First-principles data

According to r²SCAN+rVV10, the reaction Si-N-H* + WF6 → Si-N-WF5* + HF (next cycle's ligand exchange; following N-H* + SiCl4 → N-SiCl3* + HCl and then N-SiCl3* + NH3 → N-SiCl2(NH2)* + HCl and then N-SiCl2(NH2)* + NH3 → N-SiCl(NH2)2* + HCl and then N-SiCl(NH2)2* + NH3 → N-Si(NH2)3* + HCl; the grafted Si is bonded to one NH of the surface) on β-Si3N4(0001) functionalized with 6.0 NH2 and 6.0 NH per square nanometer (1.50 nm² cell) has a TS bond length of the new W-N bond of 2.14 Å, a TS bond length of the scissile N-H bond of 1.21 Å, a TS bond length of the scissile W-F bond of 2.59 Å and a saddle-point imaginary-mode frequency (lower bound) of 370 cm^-1.